First-principles data

At the DD-r2SCANH with spin-orbit coupling level, TlIn(BO3)2 (R-3) shows a DD-r²SCANH direct–fundamental gap difference Eg,dir − Eg of 0.57 eV.